Simulation summary

amorphous HfSiO4, reaction Hf-O + NH3 → Hf-NH2 + H-O of one molecule with one Hf-O bond, at the bond with the lowest transition state found by PBE0-D3(BJ) on r2SCAN+rVV10 geometries (remark: barely checked against measurements; a learned potential made the glass; probably about 0.2 eV too low, to judge by coupled cluster on molecules; the search is unsure in glasses with a metal; the attacked bond doesn't fully break; includes the molecule's move from another atom, where it may react more easily) -> activation barrier (from the molecule's lowest state beside the bond) 0.47 eV
hydroxylated α-Al₂O₃(0001) with 15.3 bridging OH/nm², reaction O-H* + (O)2AlCl* → (O)3Al* + HCl (later ligand exchange; following O-H* + AlCl3 → O-AlCl2* + HCl and then O-H* + O-AlCl2* → (O)2AlCl* + HCl; the grafted Al is bonded to two O and one OH of the surface), 1.37 nm² simulation cell by ωB97M-V//r2SCAN+rVV10 (remark: r2SCAN+rVV10 missed its lab check on barriers; the products lie above the transition state; the saddle covers only part of the step) -> activation barrier 1.54 eV, overall barrier (largest rise from any state to a later one, desorption included) 2.11 eV
Si(111) whose top-layer Si atoms each carry one H, etch step (*Si)SiH2F → *SiH + SiHF(g) (SiHF leaving), in-plane supercell area: 1.15 nm2 by HSE06-D3(BJ)//r2SCAN+rVV10 (remark: r2SCAN+rVV10 missed its lab check on barriers; the products lie above the transition state; the saddle covers only part of the step; the saddle may be that of another motion) -> activation barrier 2.03 eV, overall barrier (largest rise from any state to a later one, desorption included) 2.59 eV
amorphous HfO2 with 6.7 OH per nm², reaction OH* + EtOH → OEt* + H2O (EtOH = ethanol), 1.19 nm² cell by r2SCAN+rVV10 (remark: this method missed its lab check on barriers; one patch of a glass that a learned potential made) -> activation barrier (from the adsorbed state) 0.57 eV, transition-state energy (relative to the separated reactants) -0.63 eV
β-Si3N4(0001) with 6.0 NH2 and 6.0 NH per nm², reaction N-H* + Si2Cl6 → N-SiCl3* + SiHCl3 (first ligand exchange; SiCl3 = trichlorosilyl), 1.50 nm² cell by ωB97M-V//r2SCAN+rVV10 (remark: r2SCAN+rVV10 missed its lab check on barriers; a higher saddle may lie on the way; other bonds change too) -> activation barrier (from the adsorbed state) 1.27 eV, overall barrier (largest rise from any state to a later one, desorption included) 1.27 eV
amorphous Si₄₀O₇₀ cell representing SiOₓ at x = 1.75, reaction Si-O + H2O → Si-OH + H-O of one molecule with one Si-O bond, bond with the minimum transition-state energy among those sampled by r2SCAN on r2SCAN+rVV10 geometries (remark: barely checked against measurements; the glass is a bond-switching model; probably about 0.2 eV too low, to judge by coupled cluster on molecules) -> activation barrier (from the molecule's lowest state beside the bond) 0.82 eV
bare TiSi₂(001) in the C54 phase, reaction Hacac → C5H7O2* + H* (by C-H scission, with further changes of bonds; Hacac = acetylacetone (enol)), 1.57 nm² periodic slab model by r2SCAN+rVV10 (remark: this method missed its lab check on barriers; the slab has a lower form) -> activation barrier (from the adsorbed state) 1.50 eV, transition-state energy (relative to the separated reactants) -0.95 eV
α-cristobalite SiO2(101) with 4.9 single silanols per nm², reaction O-Hf(NEtMe)(OH)2* + H2O → O-Hf(OH)3* + HNEtMe (co-reactant's ligand exchange; following O-H* + Hf(NEtMe)4 → O-Hf(NEtMe)3* + HNEtMe and then O-Hf(NEtMe)3* + H2O → O-Hf(NEtMe)2(OH)* + HNEtMe and then O-Hf(NEtMe)2(OH)* + H2O → O-Hf(NEtMe)(OH)2* + HNEtMe; the grafted Hf is bonded to one O and one OH of the surface), 1.63 nm² cell by rev-vdW-DF2//r2SCAN+rVV10 (remark: r2SCAN+rVV10 missed its lab check on barriers) -> activation barrier (from the adsorbed state) 0.13 eV, transition-state energy (relative to the separated reactants) -0.48 eV, reverse barrier (from the adsorbed products) 1.01 eV, overall barrier (largest rise from any state to a later one, desorption included) 0.96 eV